formula & space group & functional & calculated energy band gap [eV] \\
\hline
As1 F1 Ra1 Zn1 & P4/nmm & hybrid DFT (HSE06) & 0.9 \\